Simulation summary

Within SevenNet-0 (machine-learned potential), PdSi2 in I4/mcm (remark: without LO-TO splitting) is found to have a maximum zone-center phonon frequency (no LO-TO splitting) of 404 cm^-1.
Within MACE-MPA-0 (machine-learned potential), cadmoselite (cadmium selenide) (remark: without LO-TO splitting) is found to have a maximum zone-center phonon frequency (no LO-TO splitting) of 164 cm^-1.
Within MACE-MPA-0 (machine-learned potential), Cr6ZnGeC2 in P4/mmm, No. 123 (remark: without LO-TO splitting) is found to have a maximum zone-center phonon frequency (no LO-TO splitting) of 671 cm^-1.
Within PET-MAD-S 1.6 (machine-learned potential), PbSiSb2 in P3m1, No. 156 (remark: without LO-TO splitting) is found to have a maximum zone-center phonon frequency (no LO-TO splitting) of 276 cm^-1.
Within SevenNet-0 (machine-learned potential), the lanthanum lutetium oxide La3LuO6 in R-3, No. 148 (remark: without LO-TO splitting) is found to have a maximum zone-center phonon frequency (no LO-TO splitting) of 541 cm^-1.
Ge2SSe in R-3m was studied in DFT (PBEsol) (remark: without LO-TO splitting), where its maximum zone-center phonon frequency (no LO-TO splitting) equals 198 cm^-1.
Within DFT (PBE), the scandium indium nitride ScInN2 in P3m1, No. 156 (biaxially strained by +3.6% in the (0001) plane, cell otherwise fixed) (remark: without LO-TO splitting) is found to have a maximum zone-center phonon frequency (no LO-TO splitting) of 508 cm^-1.
SbBP2 in P3m1, No. 156 was studied in PET-MAD-S 1.6 (machine-learned potential) (remark: without LO-TO splitting), where its maximum zone-center phonon frequency (no LO-TO splitting) equals 647 cm^-1.
AgIn in P4/mmm was studied in DFT-LDA (remark: without LO-TO splitting), where its maximum zone-center phonon frequency (no LO-TO splitting) equals 133 cm^-1.
A sheet of PtS2 (+2.4% biaxial strain in its plane) was studied in GFN1-xTB (tight binding) (remark: without LO-TO splitting), where its maximum zone-center phonon frequency (no LO-TO splitting) equals 315 cm^-1.
Cd2SeTe in P-4m2, No. 115 was studied in PET-MAD-S 1.6 (machine-learned potential) (remark: without LO-TO splitting), where its maximum zone-center phonon frequency (no LO-TO splitting) equals 160 cm^-1.
Within DFT (PBE), WC-type molybdenum mononitride (biaxially strained by +3% in the (0001) plane) (remark: without LO-TO splitting) is found to have a maximum zone-center phonon frequency (no LO-TO splitting) of 449 cm^-1.
the magnesium copper sulfide MgCu4S5 in R3m, No. 160 was studied in MACE-MPA-0 (machine-learned potential) (remark: without LO-TO splitting), where its maximum zone-center phonon frequency (no LO-TO splitting) equals 343 cm^-1.
intermetallic LiPdAl2 in Fm-3m, No. 225 was studied in revPBE (remark: without LO-TO splitting), where its maximum zone-center phonon frequency (no LO-TO splitting) equals 423 cm^-1.
Within PET-OMat-S (machine-learned potential), the lithium manganese vanadium oxide Li2MnV3O8 in R3m, No. 160 (remark: without LO-TO splitting) is found to have a maximum zone-center phonon frequency (no LO-TO splitting) of 629 cm^-1.
Within DFT-LDA, cubic tin telluride (biaxially strained by -1% in the (001) plane) (remark: without LO-TO splitting) is found to have a maximum zone-center phonon frequency (no LO-TO splitting) of 48 cm^-1. Experiment gives unstrained SnTe (rock salt, Fm-3m) a zone-centre TO phonon of 3.2 meV (4 K).
intermetallic Fe3Rh2Co3Ga2 in P4mm, No. 99 was studied in MACE-MPA-0 (machine-learned potential) (remark: without LO-TO splitting), where its maximum zone-center phonon frequency (no LO-TO splitting) equals 244 cm^-1.
Within SevenNet-l3i5 (machine-learned potential), ScNbSiGe in Pmc21 (remark: without LO-TO splitting) is found to have a maximum zone-center phonon frequency (no LO-TO splitting) of 371 cm^-1.
Within GFN1-xTB (tight binding), Mo3WS8 in Imm2 (remark: doubtful: it relaxed to a cell whose proportions differ from the given one's by over 8%; without LO-TO splitting) is found to have a maximum zone-center phonon frequency (no LO-TO splitting) of 429 cm^-1.
CsCaI2Br in Pmmm, No. 47 (biaxially strained by +2% in the (001) plane) was studied in DFT (PBEsol) (remark: without LO-TO splitting), where its maximum zone-center phonon frequency (no LO-TO splitting) equals 194 cm^-1.
Within r2SCAN+D4, gamma-gallium selenide (biaxially strained by +1.5% in the (0001) plane) (remark: without LO-TO splitting) is found to have a maximum zone-center phonon frequency (no LO-TO splitting) of 304 cm^-1. In experiments on unstrained GaSe (γ, R3m), the highest zone-centre phonon is 307.4 cm⁻¹ (single crystal, 298 K, A1 mode, Raman scattering).
Within DFT (PBEsol), InGaPSb in R3m, No. 160 (biaxially strained by -1.5% in the (0001) plane) (remark: without LO-TO splitting) is found to have a maximum zone-center phonon frequency (no LO-TO splitting) of 340 cm^-1.
intermetallic PaIr3 in Pm-3m, No. 221 (biaxially strained by +2.4% in the (001) plane, cell otherwise fixed) was studied in PET-MAD-S 1.6 (machine-learned potential) (remark: without LO-TO splitting), where its maximum zone-center phonon frequency (no LO-TO splitting) equals 144 cm^-1.
Within rev-vdW-DF2, Bi2S3 in R-3m (-1.5% biaxial strain in the (0001) plane) (remark: without LO-TO splitting) is found to have a maximum zone-center phonon frequency (no LO-TO splitting) of 267 cm^-1.